orthorhombic GaZnLi₄ (Cmcm) by r²SCAN → plasma energy in r2SCAN 5.32 eV, resistivity at 300 K of a square wire 8 nm wide in r2SCAN 28.6 μΩ cm, phonon-limited resistivity at 77 K by Ziman's formula in r2SCAN 3.31 μΩ cm, Drude lifetime of the electrons at 300 K in r2SCAN 7.9 fs, rise of the phonon-limited resistivity with temperature at 300 K in r2SCAN 0.376 % per K, ratio of the highest to the lowest resistivity by direction in r2SCAN 1.34
orthorhombic In₂PtBa (Cmcm) by the bands' velocities (r²SCAN, with PBEsol's spin-orbit correction) → plasma energy in r2SCAN 3.57 eV
monoclinic Nb₂Ta₄C₅ (C2/m) by r²SCAN → plasma energy in r2SCAN 3.84 eV, resistivity at 300 K of a square wire 8 nm wide in r2SCAN 45.3 μΩ cm, phonon-limited resistivity at 77 K by Ziman's formula in r2SCAN 3.92 μΩ cm, Drude lifetime of the electrons at 300 K in r2SCAN 9.7 fs, rise of the phonon-limited resistivity with temperature at 300 K in r2SCAN 0.434 % per K, ratio of the highest to the lowest resistivity by direction in r2SCAN 1.50
hexagonal ZnCaSi (P6₃/mmc) by r²SCAN → plasma energy in r2SCAN 2.85 eV, resistivity at 300 K of a square wire 8 nm wide in r2SCAN 73.4 μΩ cm, phonon-limited resistivity at 77 K by Ziman's formula in r2SCAN 6.68 μΩ cm, Drude lifetime of the electrons at 300 K in r2SCAN 12.7 fs, rise of the phonon-limited resistivity with temperature at 300 K 0.371 % per K, ratio of the highest to the lowest resistivity by direction in r2SCAN 1.67
orthorhombic GaZr₃O (Cmcm) by r²SCAN → plasma energy in r2SCAN 3.39 eV, resistivity at 300 K of a square wire 8 nm wide in r2SCAN 28.4 μΩ cm, phonon-limited resistivity at 77 K by Ziman's formula in r2SCAN 5.68 μΩ cm, Drude lifetime of the electrons at 300 K 10.2 fs, rise of the phonon-limited resistivity with temperature at 300 K in r2SCAN 0.375 % per K, ratio of the highest to the lowest resistivity by direction in r2SCAN 6.10
TaAl2 (Pnma) by the bands' velocities (r²SCAN, with PBEsol's spin-orbit correction) → plasma energy in r2SCAN 3.79 eV
hexagonal Bi₃Ga₃Zr₁₀ (P-62m) by the bands' velocities (r²SCAN, with PBEsol's spin-orbit correction) → plasma energy in r2SCAN 2.40 eV
CaAu3In3 (Pmmn) by r²SCAN → plasma energy in r2SCAN 4.97 eV, resistivity at 300 K of a square wire 8 nm wide in r2SCAN 32.2 μΩ cm, phonon-limited resistivity at 77 K by Ziman's formula 4.88 μΩ cm, Drude lifetime of the electrons at 300 K in r2SCAN 9.1 fs, rise of the phonon-limited resistivity with temperature at 300 K in r2SCAN 0.341 % per K, ratio of the highest to the lowest resistivity by direction in r2SCAN 1.64
cubic Ir₇Ho₄Ge₆ (Im-3m) by r²SCAN → plasma energy in r2SCAN 2.56 eV, resistivity at 300 K of a square wire 8 nm wide in r2SCAN 68.1 μΩ cm, phonon-limited resistivity at 77 K by Ziman's formula in r2SCAN 6.53 μΩ cm, Drude lifetime of the electrons at 300 K in r2SCAN 17.9 fs, rise of the phonon-limited resistivity with temperature at 300 K in r2SCAN 0.361 % per K, ratio of the highest to the lowest resistivity by direction in r2SCAN 1.00